{"compound": "AlCl adsorbed on α-cristobalite SiO2(101) with 4.9 single silanols per nm²", "system": "coverage 0.61 per nm², intact", "method": "HSE06-D3//r2SCAN+rVV10", "remark": "the same calculation in r2SCAN+rVV10 missed its lab check; at best metastable, as a reacted form is lower in r2SCAN+rVV10", "adsorption energy (negative if bound) [eV]": -0.80}